Computed values

(001) facet of monoclinic-phase HfO2, fluorinated to 7.6 bridging F per nm², F atom (bonded to C; one of 2 alike) of intact adsorbed CHF3, θ = 0.95 nm⁻² by HSE06 ΔSCF on r2SCAN+rVV10 geometries (remark: not checked against measurements; one of several forms of this termination; the surface is metastable, as it has a lower form) => core-level F 1s binding-energy shift (relative to F bonded to C in gaseous CHF3) -0.24 eV